rhombohedral Hf<sub>3</sub>ZrCN<sub>2</sub> [R3m, rhombohedral] | MS-PBEl | near-Fermi-level density of states (DOS, window half-width ≈ 0.4 eV) 0.469 states/eV per atom
hexagonal Ti<sub>4</sub>ZnN<sub>3</sub> [P6<sub>3</sub>/mmc, hexagonal], Bi dopant on a Ti site (6-fold site), 12.5% Bi | r2SCAN+SOC | near-Fermi-level density of states (DOS, window half-width ≈ 0.4 eV) 0.429 states/eV per atom
orthorhombic Ru<sub>2</sub>IrCo<sub>3</sub> [Amm2, orthorhombic], In dopant on a Ru site (site 1 of 2), 1 in 12 | DFT (PBEsol) | near-Fermi-level density of states (DOS, window half-width ≈ 0.4 eV) 1.336 states/eV per atom | spin polarization ratio near the Fermi energy 2.21 % | net spin magnetization integrated over the cell 10.71 Bohr magnetons | largest local magnetic moment (spin contribution) 0.745 Bohr magnetons
monoclinic ordered Hf<sub>0.5</sub>Zr<sub>0.5</sub>PdGe [Cm, monoclinic] | HSE06 hybrid DFT | near-Fermi-level density of states (DOS, window half-width ≈ 0.4 eV) 0.207 states/eV per atom
rhombohedral In<sub>3</sub>Se<sub>4</sub> [R-3m, rhombohedral], Hf dopant on an In site (6-fold site), 1 in 12 | HSEsol | near-Fermi-level density of states (DOS, window half-width ≈ 0.4 eV) 0.267 states/eV per atom
Nb3WV2C6 [Pm], Mo substituting for Nb (site 3 of 3), 1 in 6 | DFT (PBEsol) | near-Fermi-level density of states (DOS, window half-width ≈ 0.4 eV) 0.457 states/eV per atom
Mg2VO4 [Fd-3m], Mn substituting for V, 1 in 4 | optPBE-vdW | near-Fermi-level density of states (DOS, window half-width ≈ 0.4 eV) 0.364 states/eV per atom | spin polarization ratio near the Fermi energy 89.13 % | net spin magnetization integrated over the cell 5.999 Bohr magnetons | largest local magnetic moment (spin contribution) 3.815 Bohr magnetons
orthorhombic SrMg<sub>5</sub>Zn<sub>2</sub> [Immm, orthorhombic] | r2SCAN meta-GGA | near-Fermi-level density of states (DOS, window half-width ≈ 0.4 eV) 0.440 states/eV per atom
CoNi2Sb [P4/mmm], Sn substituting for Sb, 12.5% Sn | r2SCAN+rVV10 | near-Fermi-level density of states (DOS, window half-width ≈ 0.4 eV) 0.843 states/eV per atom
TiAg2Cu3Al4 [Cm] | WC | near-Fermi-level density of states (DOS, window half-width ≈ 0.4 eV) 0.508 states/eV per atom
AgCu8Sn3 [C2], neutral Ag-on-Sn antisite (next to 12 Cu), 48-atom cell | vdW-DF-C09 | near-Fermi-level density of states (DOS, window half-width ≈ 0.4 eV) 0.272 states/eV per atom
orthorhombic Mo<sub>3</sub>CAs [Cmcm, orthorhombic] | TM | near-Fermi-level density of states (DOS, window half-width ≈ 0.4 eV) 0.730 states/eV per atom
A15 Nb<sub>3</sub>Pt [Pm-3n, cubic], W dopant on a Nb site, 1 in 24 | r2SCAN meta-GGA | near-Fermi-level density of states (DOS, window half-width ≈ 0.4 eV) 1.038 states/eV per atom
hexagonal Zr<sub>3</sub>SnTe<sub>8</sub> [P6<sub>3</sub>mc, hexagonal], neutral Ar in an interstitial position, 24-atom cell | DFT (PBEsol) | near-Fermi-level density of states (DOS, window half-width ≈ 0.4 eV) 0.441 states/eV per atom
trigonal Ca<sub>2</sub>LaSe<sub>3</sub> [P-3m1, trigonal] | DFT (PBEsol) | near-Fermi-level density of states (DOS, window half-width ≈ 0.4 eV) 0.289 states/eV per atom
orthorhombic TiCuAl<sub>6</sub> [Cmmm, orthorhombic], neutral Cu on the Ti site, 32-atom cell | HISS | near-Fermi-level density of states (DOS, window half-width ≈ 0.4 eV) 0.284 states/eV per atom
tetragonal LaScP [I4/mmm, tetragonal], Y dopant on a Sc site, 1 in 10 | r2SCAN meta-GGA | near-Fermi-level density of states (DOS, window half-width ≈ 0.4 eV) 1.111 states/eV per atom
ZrVRh6 [P4/mmm], W substituting for V, 1 in 4 | r2SCAN meta-GGA | near-Fermi-level density of states (DOS, window half-width ≈ 0.4 eV) 0.679 states/eV per atom
orthorhombic Mg<sub>3</sub>PdGa [Pmmn, orthorhombic] | LAK | near-Fermi-level density of states (DOS, window half-width ≈ 0.4 eV) 0.332 states/eV per atom
rhombohedral Mg<sub>4</sub>Au<sub>3</sub>Bi [R-3m, rhombohedral] | HISS | near-Fermi-level density of states (DOS, window half-width ≈ 0.4 eV) 0.246 states/eV per atom
hexagonal TaZn<sub>2</sub> [P6<sub>3</sub>/mmc, hexagonal], Ga dopant on a Zn site (6-fold site), 12.5% Ga | r2SCAN+SOC | near-Fermi-level density of states (DOS, window half-width ≈ 0.4 eV) 0.380 states/eV per atom
hexagonal LaIrAl [P-62m, hexagonal], Ga dopant on an Al site, 11.1% Ga | r2SCAN meta-GGA | near-Fermi-level density of states (DOS, window half-width ≈ 0.4 eV) 0.661 states/eV per atom
tetragonal Ca<sub>2</sub>Zn<sub>11</sub>CuGe<sub>4</sub> [I4/mmm, tetragonal] | HSE06 hybrid DFT | near-Fermi-level density of states (DOS, window half-width ≈ 0.4 eV) 0.194 states/eV per atom | mixing energy relative to CaCu<sub>6</sub>Ge<sub>2</sub> and CaZn<sub>6</sub>Ge<sub>2</sub> in the P4/mmm structure -17.65 meV per atom
Ta4Mo3 [R-3m], neutral Mo-on-Ta antisite (site 1 of 2), 28-atom cell | DFT (PBEsol) | near-Fermi-level density of states (DOS, window half-width ≈ 0.4 eV) 0.703 states/eV per atom